With r2SCAN+D3(BJ), we obtain for a neutral W vacancy (next to 3 S and 3 Se) in W2Mo3S3Se7 (Cm) (30-atom cell) a total spin moment per cell of 0.001 μ_B and a largest local spin magnetic moment μ_spin of 0.001 μ_B.
Calculations on a silicon-for-arsenic substitution (next to 1 Ga and 3 In) in GaInPAs (P3m1) (1/8 substitution) with LDA (remark: doubtful: the moment doesn't fit the electron count, so bands are partly filled on this k-mesh) yield a total spin moment per cell of 0.596 μ_B and a largest local spin magnetic moment μ_spin of 0.192 μ_B.
Calculations on Ca substituting for Sc in ScAl3O6 (R3) (1 in 4) with PBEsol yield a total spin moment per cell of 0.998 μ_B and a largest local spin magnetic moment μ_spin of 0.115 μ_B.
Calculations on a neutral N interstitial in ZrHf2N4 (Pm) (28-atom cell) with PBE yield a total spin moment per cell of 1 μ_B and a largest local spin magnetic moment μ_spin of 0.220 μ_B.
Calculations on an antimony-for-selenium substitution in Mg6S5Se (P3m1) (1/4 substitution) with HSEsol (remark: doubtful) yield a total spin moment per cell of 1 μ_B and a largest local spin magnetic moment μ_spin of 0.346 μ_B.
Calculations on an indium-for-lead substitution (next to 6 Se) in Pb4Se3S (Pm-3m) (1/16 substitution) with PBE (remark: doubtful) yield a total spin moment per cell of 0.001 μ_B and a largest local spin magnetic moment μ_spin of 0.000 μ_B.
Calculations on a neutral vacant rubidium site in hexagonal perovskite rubidium nickel trichloride (30-atom supercell) with r2SCAN yield a total spin moment per cell of 11 μ_B and a largest local spin magnetic moment μ_spin of 1.477 μ_B.
Calculations on a magnesium-for-iron substitution in FeKSe2 (C2/c) (1/8 substitution) with PBEsol yield a total spin moment per cell of 4.084 μ_B and a largest local spin magnetic moment μ_spin of 2.872 μ_B.